Calculated properties

LaY₃Se₄ [Pm3̄m], Sr on the La site, 25% Sr doping
functional: revTPSS
electronic density of states near the Fermi level (within about 0.4 eV): 0.508 states/eV per atom